{"formula": "titanium dioxide-II", "case": "Co(Ti) center, 12.5% Co", "xc": "HSE12", "calculated gap between filled and empty levels [eV]": 1.955, "net spin moment of the cell [μB]": 1, "largest spin moment on one atom [μB]": 1.276}
{"formula": "InGa5AlSb7", "sg": "No. 8", "case": "V(Ga)^× center (site 3 of 5), 42-atom cell", "xc": "DFT-LDA", "remark": "doubtful: the moment doesn't fit the electron count, so bands are partly filled on this k-mesh", "calculated gap between filled and empty levels [eV]": 0.000}
{"formula": "In4NP3", "sg": "P3m1", "xc": "PBEsol+D3(BJ)", "calculated gap between filled and empty levels [eV]": 0.000}
{"formula": "Ag2ZnSiO4", "sg": "I-4", "case": "Sb substituting for Si, 1 in 4", "xc": "DFT (PBEsol)", "calculated gap between filled and empty levels [eV]": 0.000}
{"formula": "RbK2Bi", "sg": "P-6m2", "case": "Sr substituting for K (next to 3 Bi and 6 K), 1 in 12", "xc": "AM05", "calculated gap between filled and empty levels [eV]": 0.000}
{"formula": "GaS (gallium(II) sulfide)", "sg": "No. 166", "case": "Ru(S) center, 1 in 14", "xc": "PBE0", "calculated gap between filled and empty levels [eV]": 1.899, "net spin moment of the cell [μB]": 2, "largest spin moment on one atom [μB]": 1.733}
{"formula": "pilsenite (Bi4Te3)", "case": "Ti(Bi) center (3-fold site), 1 in 16", "xc": "AM05", "remark": "doubtful: the moment doesn't fit the electron count, so bands are partly filled on this k-mesh", "calculated gap between filled and empty levels [eV]": 0.000}
{"formula": "Si3Ge2Sn", "sg": "No. 8", "case": "N(Ge) center (next to 1 Ge, 1 Si and 2 Sn), 1 in 12", "xc": "DFT-LDA", "calculated gap between filled and empty levels [eV]": 0.000}
{"formula": "VCl3", "sg": "P-31m", "case": "neutral V vacancy, 24-atom cell", "xc": "HSE06+D3(BJ)", "calculated gap between filled and empty levels [eV]": 1.707, "net spin moment of the cell [μB]": 7, "largest spin moment on one atom [μB]": 1.902}
{"formula": "MgHgTe2", "sg": "C2/c", "case": "As substituting for Te, 1 in 16", "xc": "HSE06 hybrid DFT", "calculated gap between filled and empty levels [eV]": 0.000}
{"formula": "ordered In0.5Ga0.5P0.75As0.25", "sg": "No. 1", "case": "Sn(Ga) center (site 3 of 4), 1 in 8", "xc": "HSE06 hybrid DFT", "calculated gap between filled and empty levels [eV]": 0.000}
{"formula": "In4Ga3N7", "sg": "R3m", "case": "neutral In-on-Ga antisite (site 1 of 3), 42-atom cell", "xc": "DFT (PBEsol)", "calculated gap between filled and empty levels [eV]": 0.000}